First-principles data

When V2SbTeS (space group P21/m) is calculated with PBE, the mean density of states in a window of roughly ±0.4 eV centred on E_F is 0.621 states/eV per atom.
We ran rVV10 on vanadium substituting for titanium in MoTe₄Ti (space group P6̄m2, No. 187) (25% V-doped) and found that its mean density of states in a window of roughly ±0.4 eV centred on E_F is 0.412 states/eV per atom, its spin polarisation of the electronic states near the Fermi level is 22.76 %, its net μ_spin per cell is 1.684 μ_B and its maximum site-projected spin moment is 1.162 μ_B.
We ran PBEsol on GeSiV₂Zr₂ (space group P4mm, No. 99) and found that its mean density of states in a window of roughly ±0.4 eV centred on E_F is 0.518 states/eV per atom.
When AlAsBN (space group P1, No. 1) is calculated with PBEsol, the mean density of states in a window of roughly ±0.4 eV centred on E_F is 0.183 states/eV per atom.
We ran rev-vdW-DF2 on NbReS₈W₂ (space group Pmm2, No. 25) and found that its mean density of states in a window of roughly ±0.4 eV centred on E_F is 0.371 states/eV per atom.
We ran PBEsol on neutral antisite carbon on the silicon sublattice (site 4 of 6) in CGeSi₂ (space group P1, No. 1) (36-atom supercell) and found that its mean density of states in a window of roughly ±0.4 eV centred on E_F is 0.085 states/eV per atom.
When 1T-Se₂Ta (-2.25% biaxial strain in the (0001) plane) is calculated with r²SCAN+rVV10, the mean density of states in a window of roughly ±0.4 eV centred on E_F is 0.426 states/eV per atom.
We ran PBE on aluminum substituting for tin in ordered Sn₀.₁₂₅Si₀.₃₇₅Ge₀.₅ (space group P3m1, No. 156) (1 in every 4 substituted) and found that its mean density of states in a window of roughly ±0.4 eV centred on E_F is 0.084 states/eV per atom.
We ran r2SCAN on neutral antisite tin on the silicon sublattice (site 2 of 2) in Ge₃Si₂Sn (space group P3m1, No. 156) (24-atom supercell) and found that its mean density of states in a window of roughly ±0.4 eV centred on E_F is 0.051 states/eV per atom.
We ran PBEsol on a neutral Lu vacancy in LuH2 (space group I4/mmm) (under -2% of biaxial strain in the (001) plane, 24-atom cell) and found that its mean density of states in a window of roughly ±0.4 eV centred on E_F is 0.191 states/eV per atom.
We ran PBEsol on ordered Ge₀.₇₅Sn₀.₂₅ (space group P4̄m2, No. 115) and found that its mean density of states in a window of roughly ±0.4 eV centred on E_F is 0.082 states/eV per atom.
We ran PBE on Pt5PdSi3 (space group C2) and found that its mean density of states in a window of roughly ±0.4 eV centred on E_F is 0.290 states/eV per atom.
When Hf₃Mo₂N₆Zr (space group R3, No. 146) is calculated with PBEsol, the mean density of states in a window of roughly ±0.4 eV centred on E_F is 0.427 states/eV per atom.
We ran r2SCAN on a neutral Li-on-Pd antisite in Heusler LiPd2Ge (space group Fm-3m) (32-atom cell) (remark: doubtful: the average over energy may be far from the value at the Fermi level itself, and can even change the other way) and found that its mean density of states in a window of roughly ±0.4 eV centred on E_F is 0.376 states/eV per atom.
We ran PBEsol on sodium substituting for silver (3-fold site) in Ag₅O₆Pb₂ (space group P3̄1m, No. 162) (1 in every 10 substituted) and found that its mean density of states in a window of roughly ±0.4 eV centred on E_F is 0.108 states/eV per atom.
We ran PBE on a sheet of NbWTe2Se2 (remark: doubtful) and found that its mean density of states in a window of roughly ±0.4 eV centred on E_F is 0.531 states/eV per atom.
We ran LDA on boron substituting for nitrogen in CHf₄N₂ (space group I4/mmm, No. 139) (1 in every 10 substituted) and found that its mean density of states in a window of roughly ±0.4 eV centred on E_F is 0.423 states/eV per atom.
We ran PBEsol on B₄Cr (space group Immm, No. 71) and found that its mean density of states in a window of roughly ±0.4 eV centred on E_F is 0.130 states/eV per atom.
When a neutral vacancy on the sulfur sublattice (next to 2 Sn and 1 V) in NbS₆SnV (space group Cm, No. 8) (27-atom supercell) is calculated with r²SCAN+D3(BJ), the mean density of states in a window of roughly ±0.4 eV centred on E_F is 0.337 states/eV per atom, the spin polarisation of the electronic states near the Fermi level is 11.62 %, the net μ_spin per cell is 4.786 μ_B and the maximum site-projected spin moment is 1.243 μ_B.
When a neutral vacancy on the cadmium sublattice (next to 2 S and 4 Se) in ordered CdS₀.₅Se₀.₅ (space group P4/mmm, No. 123) (32-atom supercell) is calculated with PBEsol (remark: doubtful), the mean density of states in a window of roughly ±0.4 eV centred on E_F is 0.322 states/eV per atom.
When tantalum substituting for vanadium in B₄Nb₂ScV (space group Amm2, No. 38) (1 in every 4 substituted) is calculated with PBE, the mean density of states in a window of roughly ±0.4 eV centred on E_F is 0.439 states/eV per atom.
We ran PBE on a neutral vacancy on the titanium sublattice in Si₄TaTi (space group F222, No. 22) (36-atom supercell) and found that its mean density of states in a window of roughly ±0.4 eV centred on E_F is 0.303 states/eV per atom.
We ran LDA on Al₃Cu₂ (space group P3̄m1, No. 164) and found that its mean density of states in a window of roughly ±0.4 eV centred on E_F is 0.268 states/eV per atom.
We ran LAK on Rb4Au7Sn2 (space group R-3m) and found that its mean density of states in a window of roughly ±0.4 eV centred on E_F is 0.245 states/eV per atom.